Calculated properties

| compound | space group | method | density [g/cc] | ΔE vs. competing phases [meV per atom] |
|---|---|---|---|---|
| triclinic Ni3PbO6 | P-1 | r²SCAN+U | 6.76 | 180 |